When an W atom inserted into amorphous TaN (seeded in the largest open-volume sites and relaxed, site-averaged) is calculated with PBEsol on r2SCAN geometries (remark: the same calculation in r2SCAN missed its lab check; a learned potential made the glass; other atoms move most in some hops; the glass settled further at some sites; some hops end in hardly any well; single hops understate the barrier to diffusion), the activation energy of the lowest-barrier elementary jump is 1.91 eV and the solution energy at the saddle point of the lowest-barrier hop, relative to bulk W is 2.70 eV. When an Sn atom inserted into amorphous Ta75Si25 (seeded in the largest open-volume sites and relaxed, site-averaged) is calculated with RPBE on r2SCAN geometries (remark: the same calculation in r2SCAN missed its lab check; a learned potential made the glass; single hops understate the barrier to diffusion), the activation energy of the lowest-barrier elementary jump is 1.33 eV and the solution energy at the saddle point of the lowest-barrier hop, relative to bulk Sn is 3.43 eV. When an extra Ag atom in amorphous Ta36Si14N50 (relaxed from the largest voids, mean over sites) is calculated with r²SCAN (remark: this method missed its lab check; a learned potential made the glass; other atoms move most in some hops; some hops don't start from their lowest state; the glass settled further at some sites; single hops understate the barrier to diffusion), the activation energy of the lowest-barrier elementary jump is 1.65 eV and the solution energy at the saddle point of the lowest-barrier hop, relative to bulk Ag is 3.23 eV. When an Ir atom inserted into amorphous Ni55W45 (seeded in the largest open-volume sites and relaxed, site-averaged) is calculated with RPBE on r2SCAN geometries (remark: the same calculation in r2SCAN missed its lab check; a learned potential made the glass; single hops understate the barrier to diffusion), the activation energy of the lowest-barrier elementary jump is 2.00 eV. We ran PBEsol on r2SCAN geometries on an Ag atom inserted into amorphous Ti38B25N37 (seeded in the largest open-volume sites and relaxed, site-averaged) (remark: the same calculation in r2SCAN missed its lab check; a learned potential made the glass; single hops understate the barrier to diffusion) and found that its activation energy of the lowest-barrier elementary jump is 1.29 eV and its solution energy at the saddle point of the lowest-barrier hop, relative to bulk Ag is 2.89 eV. We ran RPBE on r2SCAN geometries on an extra Ir atom in amorphous Ti38B25N37 (relaxed from the largest voids, mean over sites) (remark: the same calculation in r2SCAN missed its lab check; a learned potential made the glass; other atoms move most in some hops; the glass settled further at some sites; single hops understate the barrier to diffusion) and found that its activation energy of the lowest-barrier elementary jump is 1.82 eV and its solution energy at the saddle point of the lowest-barrier hop, relative to bulk Ir is 1.81 eV. We ran PBEsol on r2SCAN geometries on an extra Zr atom in amorphous TaN (relaxed from the largest voids, mean over sites) (remark: the same calculation in r2SCAN missed its lab check; a learned potential made the glass; single hops understate the barrier to diffusion) and found that its activation energy of the lowest-barrier elementary jump is 2.59 eV and its solution energy at the saddle point of the lowest-barrier hop, relative to bulk Zr is 0.99 eV. We ran r²SCAN on an Rh atom inserted into amorphous Ru80P20 (seeded in the largest open-volume sites and relaxed, site-averaged) (remark: this method missed its lab check; a learned potential made the glass; some hops don't start from their lowest state; other atoms move most in some hops; some hops end in hardly any well; single hops understate the barrier to diffusion) and found that its activation energy of the lowest-barrier elementary jump is 1.07 eV. We ran r²SCAN on an Bi atom inserted into amorphous Pd78Cu6Si16 (seeded in the largest open-volume sites and relaxed, site-averaged) (remark: this method missed its lab check; a learned potential made the glass; single hops understate the barrier to diffusion) and found that its activation energy of the lowest-barrier elementary jump is 0.98 eV. When an Ag atom inserted into amorphous Ta2N (seeded in the largest open-volume sites and relaxed, site-averaged) is calculated with RPBE on r2SCAN geometries (remark: the same calculation in r2SCAN missed its lab check; a learned potential made the glass; other atoms move most in some hops; single hops understate the barrier to diffusion), the activation energy of the lowest-barrier elementary jump is 1.90 eV and the solution energy at the saddle point of the lowest-barrier hop, relative to bulk Ag is 3.08 eV. When an Ti atom inserted into amorphous Ta50N32O18 (seeded in the largest open-volume sites and relaxed, site-averaged) is calculated with PBEsol on r2SCAN geometries (remark: the same calculation in r2SCAN missed its lab check; a learned potential made the glass; single hops understate the barrier to diffusion), the activation energy of the lowest-barrier elementary jump is 1.20 eV and the solution energy at the saddle point of the lowest-barrier hop, relative to bulk Ti is -0.24 eV. When an Si atom inserted into amorphous MoN (seeded in the largest open-volume sites and relaxed, site-averaged) is calculated with PBEsol on r2SCAN geometries (remark: the same calculation in r2SCAN missed its lab check; a learned potential made the glass; some hops end in hardly any well; single hops understate the barrier to diffusion), the activation energy of the lowest-barrier elementary jump is 1.48 eV and the solution energy at the saddle point of the lowest-barrier hop, relative to bulk Si is 0.94 eV. When an extra W atom in amorphous Ti38B25N37 (relaxed from the largest voids, mean over sites) is calculated with PBEsol on r2SCAN geometries (remark: the same calculation in r2SCAN missed its lab check; a learned potential made the glass; the glass settled further at some sites; single hops understate the barrier to diffusion), the activation energy of the lowest-barrier elementary jump is 2.51 eV and the solution energy at the saddle point of the lowest-barrier hop, relative to bulk W is 2.82 eV. We ran PBEsol on r2SCAN geometries on an Al atom inserted into amorphous TiB2 (seeded in the largest open-volume sites and relaxed, site-averaged) (remark: the same calculation in r2SCAN missed its lab check; a learned potential made the glass; the glass settled further at some sites; other atoms move most in some hops; single hops understate the barrier to diffusion) and found that its activation energy of the lowest-barrier elementary jump is 2.29 eV and its solution energy at the saddle point of the lowest-barrier hop, relative to bulk Al is 1.98 eV. When an Ta atom inserted into amorphous Ti47N33O20 (seeded in the largest open-volume sites and relaxed, site-averaged) is calculated with RPBE on r2SCAN geometries (remark: the same calculation in r2SCAN missed its lab check; a learned potential made the glass; single hops understate the barrier to diffusion), the activation energy of the lowest-barrier elementary jump is 1.35 eV and the solution energy at the saddle point of the lowest-barrier hop, relative to bulk Ta is 2.35 eV. When an Pd atom inserted into amorphous Ta36Si14N50 (seeded in the largest open-volume sites and relaxed, site-averaged) is calculated with r²SCAN (remark: this method missed its lab check; a learned potential made the glass; the glass settled further at some sites; single hops understate the barrier to diffusion), the activation energy of the lowest-barrier elementary jump is 1.26 eV and the solution energy at the saddle point of the lowest-barrier hop, relative to bulk Pd is 1.73 eV.